[ωB97X-D3(BJ)] gaseous Rh(acac)2⁺, singlet, cation of: bis(acetylacetonato)rhodium (remark: a ground state's spin is unsure): shortest centre–ligand Rh–O bond distance = 1.895 Å, longest Rh–O distance from the central atom to a ligand = 1.968 Å, smallest O–Rh–O valence angle = 90 degrees, largest O–Rh–O bond angle = 171 degrees